DFT results

We ran DFT-LDA on Al_Ga in GaY4TeSe2 (space group P2/m) (on 1 of 4 sublattice sites) and found that its electronic density of states near the Fermi level (within about 0.4 eV) is 0.401 states/eV per atom. We ran PET-OMat-S (machine-learned potential) on Mo4NbTi (space group Cmmm) and found that its heat of formation is -0.13 eV per atom. When Si_Ge in PuGe3 (space group Pm-3m) (x_Si = 16.7%) is calculated with GGA-PBEsol (remark: not the ground state), the unit-cell edge length a is 4.153 Å, the ⟨d⟩ from the doped site to its 12 NNs is 2.936 Å and the per-atom volume change ΔV/V0 is -2.158 %. When Ta_Mo in wolframite-type MoNiO4 (on 1 of 4 sublattice sites) is calculated with r²SCAN (remark: doubtful), the total spin magnetic moment of the cell is 7.01 Bohr magnetons. We ran MACE-MPA-0 (machine-learned potential) on v_Ru[0] (site 2 of 2) in RuY3O6 (space group R-3) (pure-element reservoirs, 40-atom supercell) (remark: doubtful: it relaxed to a cell whose proportions differ from the given one's by over 8%) and found that its defect formation energy is -0.35 eV. We ran HSE on AuRh4Ti3 (space group R-3m) and found that its theoretical band gap Eg is 0.00 eV. When v_N[0] (site 2 of 3) in Al2In3N3As2 (space group Cm) (30 atoms per supercell) is calculated with r²SCAN, the electronic density of states near the Fermi level (within about 0.4 eV) is 0.185 states/eV per atom. When the NiPdCo4(010) surface (space group Amm2) (5.1 Å thick layer) is calculated with PET-OMat-S (machine-learned potential), the E_surf is 2.14 J/m². We ran PET-MAD-S 1.6+D3(BJ) (machine-learned potential) on a neutral P-on-N antisite (site 4 of 5) in InAl5N5P (space group Cm) (36-atom cell, from the pure elements) and found that its defect formation energy is 3.48 eV. When CoFe2 (space group P-3m1) is calculated with MS0, the magnetic moment per atom is 2.33 μ_B/atom. When TiCu3 (space group P63/mmc) is calculated with GGA-PBEsol, the volume per atom is 12.6 Å3/atom. When the (10-11) surface of geikielite (MgTiO3) (space group R-3) (8.3 Å film) is calculated with r²SCAN, the E_surf is 1.54 J/m². When Cd_Mg[0] (site 3 of 3) in Zn2CdMg3Te6 (space group Cm) (36 atoms per supercell) is calculated with DD-RSH-CAM, the theoretical largest eigenvalue gap in the neighborhood of the Fermi level is 2.587 eV and the theoretical E_LUMO − E_HOMO is 2.587 eV. We ran r²SCAN on the Pt2Ir(10-10) surface (space group P-3m1) (16.7 Å thick layer) and found that its E_surf is 2.07 J/m². When a neutral Nb vacancy (site 3 of 3) in Nb3MoS7Se (space group R3m) (36-atom cell) is calculated with GFN1-xTB (tight binding), the electronic density of states near the Fermi level (within about 0.4 eV) is 0.661 states/eV per atom. We ran GGA-PBEsol on SnIr2Ba2Si (space group P4mm) and found that its unit-cell edge length a is 4.270 Å and its lattice parameter c is 8.710 Å. When Al substituting for Ga in ScCu9Ga2 (space group R-3m) (1 in 8) is calculated with r²SCAN, the electronic density of states near the Fermi level (within about 0.4 eV) is 0.458 states/eV per atom. We ran GGA-PBEsol on Cd_In in InIr4Ti3 (space group P4/mmm) (on 1 of 4 sublattice sites) and found that its substitutional energy is 0.42 eV. When W2TiVO8 (space group P2/m) is calculated with r²SCAN (remark: not the ground state), the unit-cell edge length a is 4.754 Å, the unit-cell parameter b is 2.864 Å and the lattice parameter c is 9.489 Å. When the Al3NiMn2(110) surface (space group P4/mmm) (3.9 Å thick layer) is calculated with HSE, the theoretical band gap Eg is 0.00 eV. We ran rVV10 on v_Te[0] (site 1 of 3) in MnTi2Te6 (space group P-3m1) (pure-element reservoirs, 36-atom supercell) and found that its defect formation energy is 1.43 eV. We ran RPA@PBEsol on RhFeMnSi (space group F-43m) (remark: doubtful: it includes the strain energy of another functional's geometry) and found that its energy of mixing ΔE_mix (reference states: MnFe2Si and MnRh2Si, both in space group Fm-3m) is 32.03 meV atom⁻¹. We ran HSE on O_F (next to 6 F and 3 La) in trigonal LaF3 (on 1 of 54 sublattice sites) and found that its substitutional energy is 4.07 eV. When the (11-20) surface of RbCdIrCl6 (space group P312) (6.5 Å film) is calculated with r²SCAN, the theoretical band gap Eg is 1.21 eV. When the HfSc2Mg(110) surface (space group P4/mmm) (11.3 Å thick layer) is calculated with r²SCAN+SOC, the electronic density of states near the Fermi level (within about 0.2 eV) is 1.240 states/eV per atom. When Al_i[0] in Al2Ga5InN8 (space group P3m1) (pure-element reservoirs, 48-atom supercell) is calculated with MACE-MPA-0 (machine-learned potential), the defect formation energy is 3.90 eV. When a 2D slab of ThOI2 (space group R3m) (layer number N = 1) is calculated with r²SCAN+D3(BJ), the ionisation energy is 6.08 eV. When ZrTaRu (space group I4mm) is calculated with HSE, the electronic density of states near the Fermi level (within about 0.2 eV) is 0.289 states/eV per atom and the Fermi-surface average of vF is 7.274 10⁵ m/s. We ran r²SCAN+rVV10 on MnLiCl3 (space group R-3) and found that its volume per atom is 20.1 Å3/atom. When the (11-20) surface of CaSn2Te3 (space group P-3m1) (6.7 Å film) is calculated with SOGGA, the ionisation energy is 4.20 eV. When MoTaO4 (space group I41md) is calculated with r²SCAN, the volume per atom is 11.4 Å3/atom. We ran vdW-DF2 on the Ir2B3(10-10) surface (space group P63/mmc) (8.0 Å thick layer) (remark: doubtful: it includes the strain energy of another functional's geometry) and found that its E_surf is 1.34 J/m².